GaIn2PAs2 in I-4m2 by PET-MAD-S 1.6 (machine-learned potential) => B0 60 GPa
ferroelectric lithium tantalate by GGA-PBE => calculated Eg^dir 3.843 eV [experimental value: smallest direct gap 4.9 eV (298 K)]
β-silicon nitride by RPBE => electron effective mass m* 0.51 m_e [experimental value: Si3N4 (amorphous): electron mass 0.5 m_e (film, approximate value)]
antimony triiodide (SbI3), sheet, both in-plane lattice constants changed by +1.6% by HSE06@PBE => calculated VBM–CBM gap 2.82 eV